Calculated properties

In₈Co in P-62m
functional: PBEsol+DMFT
largest lasting moment of a d shell in the paramagnet: 0.207 μB
largest instantaneous moment of a d shell: 1.382 μB
mass enhancement of the quasiparticles: 1.184